compound, symmetry, functional, magnetic moment per atom [μB/atom]
orthorhombic RbMn2Ti2O7, Imm2, r²SCAN+U, 0.0
Ni3PdO6, R3, r²SCAN+U, 0.4
Gd4Sb3, I-43d, r²SCAN+rVV10, 4.4
tetragonal MgW4O12, P-42m, r²SCAN+U, 0.0
cubic VCrCoGa, F-43m, r2SCAN, 0.2
monoclinic K4NiPd3O8, C2/m, r²SCAN+U, 0.0
trigonal Cr3TeI6Cl, P3m1, r²SCAN+U+rVV10, 0.0
Tl3ScPu3S8, R-3m, r²SCAN+rVV10, 0.0
Ti4VN5, C2/m, r2SCAN, 0.0
triclinic Eu3B8O16, P-1, r2SCAN, 0.7
orthorhombic FePd14Au, Amm2, r2SCAN, 0.5
tetragonal VPt9Ga2, P4/mmm, r2SCAN, 0.1